DMAC on Si(110) with every top-layer Si atom capped by one H, coverage 0.80 per nm², intact
functional: r²SCAN+rVV10
shortest interfacial Al-H bond, adsorbate Al to substrate H: 2.06 Å
largest Al-Cl bond length change, adsorbed minus free molecule: 0.023 Å